Calculated properties

Crystal; Symmetry; Method; Ionic permittivity; Maximum polar LO phonon wavenumber [cm-1]
FeLu₂S₄; Fd3̄m; r2SCAN and HSE06; 8.17; 349